Simulation summary

DFT (LDA) gives triclinic Cs2Ta2TeSSe4 in P1 (remark: doubtful: it includes the strain energy of another functional's geometry) a heat of formation of -0.97 eV/atom.